## P(CH₃)₂(ads) on Cu(111)
rev-vdW-DF2 results
d_min(P–Cu), adsorbate P to surface Cu: 2.24 Å
intra-adsorbate C–H bond length: 1.10 Å
intra-adsorbate C–P bond length: 1.85 Å